Simulation summary

Fe2PtNi (Pmmm), +1.2% uniaxial strain along [010] by DFT (PBEsol) => N(E) within ~0.2 eV of E$_F$ 0.640 states/eV per atom, ⟨v$_F$⟩ 4.084 10⁵ m/s, spin polarization near the Fermi level -39.60 %, highest spin moment of any atom 2.677 μ_B, strain energy E$_s$ 1.073 meV per atom, uniaxial stress (+ tensile, − compressive) 2.459 GPa
delta-Ni$_2$Al$_3$ by SCAN => N(E) within ~0.2 eV of E$_F$ 0.247 states/eV per atom